DFT results

## bare Co(0001), surface Co atom (bonded to 9 Co, and to Al of the adsorbate; level with the adsorbate-free surface's top heavy atom; one of 3 alike) beside the adsorbed product of the step AlMe* → Al* + Me* (earlier: AlMe3 monomer dissociates at its bond to Me, then the fragment gives Me to the face), coverage 1.19 per nm²
PBEsol ΔSCF on r2SCAN+rVV10 geometries results
remark: its lab check passed, but had no case like this; the product may have lower forms; about the mean of a spin-split line
binding energy offset of the cobalt 2p3/2 photoemission peak from the substrate's own peak: -0.10 eV